Computed values

With r²SCAN, we obtain for tetragonal B$_{2}$NAs in P$\bar{4}$m2 (-1% biaxial strain in the (001) plane) an energy relative to the unstrained structure of 2.902 meV/atom and a mean in-plane stress (negative in compression) of -4.712 GPa.

With GFN1-xTB (tight binding), we obtain for PtS in P42/mmc (-4.5% biaxial strain in the (001) plane) (remark: doubtful: it relaxed to a cell whose proportions differ from the given one's by over 8%) an energy relative to the unstrained structure of 19.62 meV/atom and a mean in-plane stress (negative in compression) of -3.887 GPa.

Calculations on zinc-blende InP in F-43m (+2% biaxial strain in the (111) plane, other dimensions held) with LDA yield an energy relative to the unstrained structure of 10.20 meV/atom and a mean in-plane stress (negative in compression) of 3.132 GPa.

With PET-OMAD-S (machine-learned potential), we obtain for C15 TaV2 in Fd-3m (+3% biaxial strain in the (001) plane, other dimensions held) an energy relative to the unstrained structure of 29.73 meV/atom and a mean in-plane stress (negative in compression) of 10.48 GPa.

With PET-OMat-S (machine-learned potential), we obtain for rock-salt strontium telluride (+2.4% biaxial strain in the (111) plane) an energy relative to the unstrained structure of 7.236 meV/atom and a mean in-plane stress (negative in compression) of 1.241 GPa.

With PET-OMAD-S+D3(BJ) (machine-learned potential), we obtain for cubic zinc telluride (ZnTe) in F$\bar{4}$3m (+3% uniaxial strain along [111], other dimensions held) an energy relative to the unstrained structure of 7.160 meV/atom and an axial stress under uniaxial loading (tensile positive) of 2.774 GPa.

With PBEsol, we obtain for delafossite copper(I) aluminate in R$\bar{3}$m (+1.5% uniaxial strain along [11-20], other dimensions held) an energy relative to the unstrained structure of 1.827 meV/atom and an axial stress under uniaxial loading (tensile positive) of 4.278 GPa.

Calculations on wurtzite GaN in P63mc (-2.25% biaxial strain in the (0001) plane, other dimensions held) with CHGNet 0.3.0+D3(BJ) (machine-learned potential) yield an energy relative to the unstrained structure of 14.78 meV/atom and a mean in-plane stress (negative in compression) of -9.874 GPa.

With PBEsol, we obtain for T2-MgAl$_{2}$C$_{2}$ (-3% uniaxial strain along [11-20], other dimensions held) an energy relative to the unstrained structure of 11.53 meV/atom and an axial stress under uniaxial loading (tensile positive) of -11.06 GPa.

With rSCAN, we obtain for antifluorite sodium selenide (-3% uniaxial strain along [001]) an energy relative to the unstrained structure of 3.012 meV/atom and an axial stress under uniaxial loading (tensile positive) of -1.210 GPa.

With PET-MAD-S 1.6+D3(BJ) (machine-learned potential), we obtain for β-lithium nitride in P6$_{3}$/mmc (+3% uniaxial strain along [1-100]) an energy relative to the unstrained structure of 2.443 meV/atom and an axial stress under uniaxial loading (tensile positive) of 3.047 GPa.

With PBE, we obtain for zinc-blende ZnSe (-2.4% uniaxial strain along [001], other dimensions held) an energy relative to the unstrained structure of 3.070 meV/atom and an axial stress under uniaxial loading (tensile positive) of -1.757 GPa.

With PET-OMat-S (machine-learned potential), we obtain for B1 magnesia (+1% biaxial strain in the (110) plane) an energy relative to the unstrained structure of 2.110 meV/atom and a mean in-plane stress (negative in compression) of 3.475 GPa.

With LDA, we obtain for fcc metallic lithium (+3.6% biaxial strain in the (110) plane) (remark: doubtful) an energy relative to the unstrained structure of 3.430 meV/atom.

Calculations on rock-salt calcium selenide (+2.25% uniaxial strain along [001], other dimensions held) with MACE-MPA-0+D3(BJ) (machine-learned potential) yield an energy relative to the unstrained structure of 4.549 meV/atom and an axial stress under uniaxial loading (tensile positive) of 2.406 GPa.

With LDA, we obtain for BeSO4 in I-4 (-2% biaxial strain in the (001) plane) an energy relative to the unstrained structure of 1.907 meV/atom and a mean in-plane stress (negative in compression) of -0.906 GPa.

Calculations on trigonal magnesium germanium nitride (MgGeN$_{2}$) in P3m1 (-0.75% biaxial strain in the (0001) plane) with SevenNet-l3i5 (machine-learned potential) yield an energy relative to the unstrained structure of 1.356 meV/atom and a mean in-plane stress (negative in compression) of -2.397 GPa.

Calculations on CdCl2 in R-3m (+0.8% uniaxial strain along [11-20]) with PBE+D4 yield an energy relative to the unstrained structure of 0.209 meV/atom and an axial stress under uniaxial loading (tensile positive) of 0.328 GPa.

With LAK, we obtain for tetragonal Ge$_{2}$Si in I4$_{1}$/amd (+3% biaxial strain in the (001) plane, other dimensions held) an energy relative to the unstrained structure of 21.71 meV/atom and a mean in-plane stress (negative in compression) of 4.754 GPa.

Calculations on tetragonal zirconium oxide (+1% uniaxial strain along [110]) with PBEsol yield an energy relative to the unstrained structure of 1.353 meV/atom and an axial stress under uniaxial loading (tensile positive) of 4.205 GPa.

With PBEsol, we obtain for InBPSb in R3m (+3% biaxial strain in the (0001) plane, other dimensions held) an energy relative to the unstrained structure of 19.68 meV/atom and a mean in-plane stress (negative in compression) of 4.745 GPa.

With GFN1-xTB (tight binding), we obtain for fcc platinum (+3.6% shear strain between [110] and [001]) an energy relative to the unstrained structure of -2.311 meV/atom and a shearing stress (τ) of -0.774 GPa.

With PBEsol, we obtain for cubic aurous sulfide (Au$_{2}$S) in Pn$\bar{3}$m (+2% biaxial strain in the (001) plane) an energy relative to the unstrained structure of 1.074 meV/atom and a mean in-plane stress (negative in compression) of 0.394 GPa.

With PET-OMAD-S (machine-learned potential), we obtain for face-centered cubic titanium (-0.8% biaxial strain in the (111) plane) an energy relative to the unstrained structure of 1.175 meV/atom and a mean in-plane stress (negative in compression) of -1.464 GPa.